Calculated properties

Sc3GeTe2 [Fddd] / r²SCAN+rVV10 / shear modulus μ 47 GPa / Young's modulus of elasticity 115 GPa